Compound; Case; Functional; Effective coordination number of Ga; Mean bond length of Ga [Å]; Effective coordination number of La; Mean bond length of La [Å]; Effective coordination number of N; Mean bond length of N [Å]
La-doped wurtzite GaN with La on 33.3% of cation sites; (0001) film, biaxial strain ε = +1%, one quasi-random cation arrangement in a Ga32La16N48 cell; r2SCAN+rVV10; 3.9; 1.987; 4.1; 2.381; 3.2; 2.025